DFT results

1. orthorhombic Al6CuNi4Rh (space group #38), neutral Ni-on-Al antisite defect (Ni_Al) (next to 6 Al, 6 Ni and 2 Rh), 24-atom host supercell, chemical potentials taken from the elemental phases: r2SCAN+rVV10 E_f 1.40 eV
2. monoclinic TaHf2Mg3N6 (space group #12), neutral Mg vacancy defect (Vac_Mg) (site 1 of 2), 36-atom host supercell, chemical potentials taken from the elemental phases: SOGGA (remark: doubtful: it includes the strain energy of another functional's geometry) E_f 2.11 eV